Simulation summary

We ran HSE06 hybrid DFT on MnAl3 (Fmmm) (remark: doubtful) and found that its bulk modulus is 74 GPa.
When Rb₂NiBi₂ (Cmcm) is calculated with PET-OMat-S+D3(BJ) (machine-learned potential), the formation energy is -0.15 eV per atom.
We ran r²SCAN+SOC on the Y₂Pt₂In₃(001) surface (C2/m) (20.3 Å film) (remark: doubtful: it includes the strain energy of another functional's geometry) and found that its surface energy is 1.09 J/m².
We ran r²SCAN+SOC on HfTi₃C₂N₂ (R3m) and found that its density of states within about 0.2 eV of the Fermi level is 0.318 states/eV per atom.
When the NaO₂Br(010) surface (P2₁/c) (11.3 Å film) is calculated with WC, the ionization potential is 4.22 eV.
We ran r²SCAN+rVV10 on the point defect Ti_Ga (site 3 of 6) in Ga₆AlP₃As₄ (Cm) (1 in 18) and found that its substitution energy is 0.57 eV.
When the LaGa₃(010) surface (C2/m) (10.6 Å film) is calculated with r2SCAN meta-GGA, the surface energy is 1.01 J/m².
We ran r2SCAN meta-GGA on Ag₂GeTe₃ (Cmc2₁) and found that its formation energy is -0.09 eV per atom.